Calculated properties

According to PBE0-D3(BJ)/SMD//B3LYP-D4 with 12 explicit outer waters, the aqueous equilibrium C2H5N4⁺ ⇌ C2H4N4 + H⁺ (ligand, in any protonation state: 3-amino-1,2,4-triazole) (remark: the method's mean absolute error on like measurements is 1.6 log units) has a pKa value at 25 °C of 4.0.
At the ωB97M-V/SMD//B3LYP-D4 with 12 explicit outer waters level, the aqueous equilibrium [Ni(SO4)(H2O)5] ⇌ [Ni(SO4)(OH)(H2O)4]⁻ + H⁺ (ligand, in any protonation state: sulfate) (remark: this method missed its lab check; the method's mean absolute error on like measurements is 1.6 log units) shows a pKa value at 25 °C of 10.7 and a ΔrG⦵(25 °C) of 60.8 kJ mol⁻¹.
According to ωB97M-V/SMD//B3LYP-D4 with no outer waters and a literature proton hydration energy, the aqueous equilibrium [Ce(NH3)(H2O)8]⁴⁺ ⇌ [Ce(NH3)(OH)(H2O)7]³⁺ + H⁺ (remark: this method missed its lab check; the method's mean absolute error on like measurements is 4.1 log units) has a pKa value at 25 °C of -9.1 and a ΔrG⦵(25 °C) of -52.2 kJ mol⁻¹.
At the PBE0-D3(BJ)/SMD//B3LYP-D4 with 12 explicit outer waters level, the aqueous equilibrium [NiF2(H2O)4] ⇌ [NiF2(OH)(H2O)3]⁻ + H⁺ (remark: the same calculation in ωB97M-V/SMD missed its lab check; the method's mean absolute error on like measurements is 2.2 log units) shows a pKa value at 25 °C of 9.7.
At the PBE0-D3(BJ)/SMD//B3LYP-D4 with no outer waters and a literature proton hydration energy level, the aqueous equilibrium [Ge(C6H5O7)(OH)2(H2O)]⁻ ⇌ [Ge(C6H4O7)(OH)2(H2O)]²⁻ + H⁺ (ligand, in any protonation state: citrate) (remark: the same calculation in ωB97M-V/SMD missed its lab check; the method's mean absolute error on like measurements is 4.1 log units) shows a pKa value at 25 °C of 8.1.
According to PBE0-D3(BJ)/SMD//B3LYP-D4 with no outer waters and a literature proton hydration energy, the ionization of [Pd(NH3)(H2O)3]²⁺ in water to H⁺ and the conjugate base [Pd(NH3)(OH)(H2O)2]⁺ (remark: the same calculation in ωB97M-V/SMD missed its lab check; the method's mean absolute error on like measurements is 4.1 log units) has a pKa value at 25 °C of 1.7.
According to ωB97M-V/SMD//B3LYP-D4 with no outer waters and a literature proton hydration energy, the reaction [HfCl(OH)(H2O)6]²⁺ ⇌ [HfCl(OH)2(H2O)4]⁺ + H2O + H⁺ in aqueous solution (remark: this method missed its lab check; the method's mean absolute error on like measurements is 4.1 log units) has a pKa value at 25 °C of -3.3 and a ΔrG⦵(25 °C) of -19.1 kJ mol⁻¹.
At the r²SCAN-D4/SMD//B3LYP-D4 with 12 explicit outer waters level, the aqueous acid–base equilibrium [Al(OH)3(H2O)2] ⇌ [Al(OH)4]⁻ + H⁺ + H2O (remark: the same calculation in ωB97M-V/SMD missed its lab check; the method's mean absolute error on like measurements is 2.6 log units) shows a pKa value at 25 °C of 4.5.
According to PBE0-D3(BJ)/SMD//B3LYP-D4 with no outer waters and a literature proton hydration energy, the ionization of [Ru(C6H5N3)(H2O)5]²⁺ in water to H⁺ and the conjugate base [Ru(C6H4N3)(H2O)5]⁺ (ligand, in any protonation state: benzotriazole) (remark: the same calculation in ωB97M-V/SMD missed its lab check; the method's mean absolute error on like measurements is 4.1 log units) has a pKa value at 25 °C of 4.3.
At the ωB97M-V/SMD//B3LYP-D4 with no outer waters and a literature proton hydration energy level, the aqueous acid–base equilibrium [Ti(OH)3(H2O)3] ⇌ [Ti(OH)4(H2O)]⁻ + H⁺ + H2O (remark: this method missed its lab check; the method's mean absolute error on like measurements is 4.1 log units) shows a pKa value at 25 °C of 9.0 and a ΔrG⦵(25 °C) of 51.3 kJ mol⁻¹.
At the r²SCAN-D4/SMD//B3LYP-D4 with 12 explicit outer waters level, the acid–base equilibrium [Fe(C3H4N2)(H2O)5]³⁺ ⇌ H⁺ + [Fe(C3H4N2)(OH)(H2O)4]²⁺ in aqueous medium (ligand, in any protonation state: pyrazole) (remark: the same calculation in ωB97M-V/SMD missed its lab check; the method's mean absolute error on like measurements is 2.6 log units) shows a pKa value at 25 °C of 0.1.
According to ωB97M-V/SMD//B3LYP-D4 with 12 explicit outer waters, the acid dissociation [RuO2F(OH)(H2O)] ⇌ [RuO2F(OH)2]⁻ + H⁺ in water (remark: this method missed its lab check; the method's mean absolute error on like measurements is 1.6 log units; a closed shell was kept, though an open one is lower) has a pKa value at 25 °C of 2.1 and a ΔrG⦵(25 °C) of 12.2 kJ mol⁻¹.
At the ωB97M-V/SMD//B3LYP-D4 with 12 explicit outer waters level, the acid dissociation [Co(C4H5O6)(H2O)4]⁺(aq) ⇌ [Co(C4H4O6)(H2O)3](aq) + H2O + H⁺(aq) (ligand, in any protonation state: L-tartrate) (remark: this method missed its lab check; the method's mean absolute error on like measurements is 1.6 log units) shows a pKa value at 25 °C of 1.9 and a ΔrG⦵(25 °C) of 11.1 kJ mol⁻¹.
According to PBE0-D3(BJ)/SMD//B3LYP-D4 with 12 explicit outer waters, the acid dissociation C4H5O6⁻ ⇌ C4H4O6²⁻ + H⁺ in aqueous solution (ligand, in any protonation state: L-tartrate) (remark: the method's mean absolute error on like measurements is 1.6 log units) has a pKa value at 25 °C of 3.6.
According to ωB97M-V/SMD//B3LYP-D4 with no outer waters and a literature proton hydration energy, the acid dissociation [Si(OH)4] ⇌ [SiO(OH)3]⁻ + H⁺ in water (remark: this method missed its lab check; the method's mean absolute error on like measurements is 4.1 log units) has a pKa value at 25 °C of 12.0 and a ΔrG⦵(25 °C) of 68.7 kJ mol⁻¹.
According to LC-ωPBE-D3(BJ)/SMD//B3LYP-D4 with no outer waters and a literature proton hydration energy, the acid dissociation [WO2Cl(OH)(H2O)2] ⇌ [WO2Cl(OH)2(H2O)]⁻ + H⁺ in water (remark: the same calculation in ωB97M-V/SMD missed its lab check; the method's mean absolute error on like measurements is 4.1 log units) has a pKa value at 25 °C of 0.6.